{"compound": "TiAgCu2", "space_group": "Fm-3m", "method": "DFT-LDA", "N(E) within ~0.2 eV of E_F [states/eV per atom]": 0.732, "Fermi velocity averaged over the Fermi surface [10⁵ m/s]": 3.457}